{"compound": "pristine Co(0001)", "system": "reaction [C6H17N2Si]* + CoCp2 → C5H5* + [C6H17N2Si]Co(C5H5)* (CoCp2 = bis(cyclopentadienyl)cobalt) at a full inhibitor layer of bis(dimethylamino)dimethylsilane (bound by SiMe2(NMe2)2 → SiC6H17N2* + ½ H2; 0.7 per nm²), lateral cell area: 1.47 nm²", "method": "r2SCAN+rVV10", "remark": "not checked against measurements", "transition-state energy (relative to the separated reactants) [eV]": 0.16, "activation barrier (from the adsorbed state) [eV]": 1.18, "reaction energy (from the separated reactants to the adsorbed products) [eV]": -0.68}
{"compound": "amorphous Si3N4 with 4.3 NH2 and 4.3 NH per nm²", "system": "reaction N-H* + Ru(PhEt)(Et-chd) → N-Ru(Et-chd)(PhEt·H)* (Ru(PhEt)(Et-chd) = (1-ethyl-1,4-cyclohexadiene)(ethylbenzene)ruthenium) at a full inhibitor layer of butanal (bound by butanal → C4H8O*; 0.9 per nm²), 1.16 nm² cell", "method": "r2SCAN+rVV10", "remark": "not checked against measurements; an unconfirmed saddle; its edge-sharing tetrahedra may be unusually reactive; one patch of a glass that a learned potential made; the slab has a lower form", "transition-state energy (relative to the separated reactants) [eV]": 1.08, "activation barrier (from the adsorbed state) [eV]": 2.13, "shift of the transition-state energy by the inhibitor (inhibited less uninhibited surface, each at its best site) [eV]": 0.12}
{"compound": "bare Pt(111)", "system": "reaction MoCl5 → MoCl4* + Cl* at a full inhibitor layer of bis(dimethylamino)dimethylsilane (bound by SiMe2(NMe2)2 → SiC6H17N2* + ½ H2; 1.2 per nm²), 1.67 nm² cell", "method": "r2SCAN+rVV10", "remark": "not checked against measurements", "transition-state energy (relative to the separated reactants) [eV]": -3.54, "activation barrier (from the adsorbed state) [eV]": 0.18, "shift of the transition-state energy by the inhibitor (inhibited less uninhibited surface, each at its best site) [eV]": -0.44, "reaction energy (from the separated reactants to the adsorbed products) [eV]": -3.66}
{"compound": "bare Cu(111)", "system": "reaction Ru(dmbd)(CO)3 → Ru(dmbd)(CO)2* + CO* (Ru(dmbd)(CO)3 = tricarbonyl(2,3-dimethylbutadiene)ruthenium) at a full inhibitor layer of ethanol (bound by EtOH → C2H5O* + ½ H2; 4.7 per nm²), 1.48 nm² cell", "method": "rev-vdW-DF2//r2SCAN+rVV10", "remark": "not checked against measurements; from a constrained structure, not a true saddle; the inhibitors move aside, over an unknown barrier", "transition-state energy (relative to the separated reactants) [eV]": 0.86, "activation barrier (from the adsorbed state) [eV]": 1.25}
{"compound": "a-SiO2 (4.1 OH/nm²)", "system": "reaction C5H13O2Si* + H2 → C5H14O2Si + H* at a full inhibitor layer of trimethoxy(propyl)silane (bound by Si(nPr)(OMe)3 + H* → SiC5H13O2* + CH4O; 2.8 per nm²), lateral cell area: 1.45 nm²", "method": "optB88-vdW//r2SCAN+rVV10", "remark": "r2SCAN+rVV10 missed its lab check on layers' densities and losses; one patch of a glass that a learned potential made; the slab has a lower form", "transition-state energy (relative to the separated reactants) [eV]": 2.57, "largest barrier from a minimum on the path itself [eV]": 2.57, "reaction energy (from the separated reactants to the adsorbed products) [eV]": 1.56, "reaction energy (from the separated reactants to the separated products) [eV]": 2.33, "desorption energy of the gaseous product [eV]": 0.77}
{"compound": "clean (001) surface of C54-type TiSi2", "system": "reaction [C2H3O2]* + Hf(NMe2)4 → NMe2* + [C2H3O2]Hf(NMe2)3* (Hf(NMe2)4 = tetrakis(dimethylamido)hafnium) at a full inhibitor layer of acetic acid (bound by AcOH → C2H3O2* + H*; 3.2 per nm²), lateral cell area: 1.57 nm²", "method": "r2SCAN+rVV10", "remark": "not checked against measurements; from a constrained structure, not a true saddle; the slab has a lower form", "transition-state energy (relative to the separated reactants) [eV]": -0.37, "activation barrier (from the adsorbed state) [eV]": 0.65}
{"compound": "a-HfO2 (6.7 OH/nm²)", "system": "reaction [C5H7O2]* + HfI4 → I* + [C5H7O2]HfI3* at a full inhibitor layer of acetylacetone (enol) (bound by Hacac + OH* → C5H7O2* + H2O; 3.3 per nm²), less one molecule per cell,, lateral cell area: 1.19 nm²", "method": "HSE06-D3(BJ)//r2SCAN+rVV10", "remark": "not checked against measurements; from a constrained structure, not a true saddle; one patch of a glass that a learned potential made; the constraint may raise the top", "transition-state energy (relative to the separated reactants) [eV]": 0.30, "activation barrier (from the adsorbed state) [eV]": 2.41}
{"compound": "non-crystalline SiBCN with 8 atom % H (represented by Si28B24N54C8H10)", "system": "reaction B-N + HF → B-F + H-N of one molecule with one B-N bond, attack at the B of one BN3 unit, 1.43 Å bond taken as typical, leaving N shared by 3 B at 111° and 123° to this bond", "method": "PBE0-D3(BJ) on r2SCAN+rVV10 geometries", "remark": "barely checked against measurements; the glass is a bond-switching model; this glass's gap and easiest reactions may be those of defects; probably about 0.2 eV too low, to judge by coupled cluster on molecules; the attacked bond doesn't fully break", "transition-state energy (relative to the free gas and the empty glass) [eV]": 0.76, "activation barrier (from the molecule's lowest state beside the bond) [eV]": 1.51}